First-principles data

PBE0-D3(BJ)//ωB97X-D3(BJ) predicts that dissociative electron capture by gaseous InClBr to give InBr + Cl⁻ (remark: not checked against measurements) has an Eth (thermochemical, 0 K) of -1.54 eV.